Computed values

At the r²SCAN on HSE06 geometries level, vanadium (V, which isn't a vacancy) on Hf's site in monoclinic HfO2 (P21/c) (charge +2, spin 1/2, about C1 symmetry, nucleus: O with 1 V at 1.73 Å and 2 Hf at 2.25 to 2.44 Å, 2.58 Å from the atom with the most spin) (remark: a lower, rearranged state exists) shows an eQV_zz/h at the ¹⁷O nucleus of -1.55 MHz and a net spin within the atom's Voronoi cell of 0.028 electrons.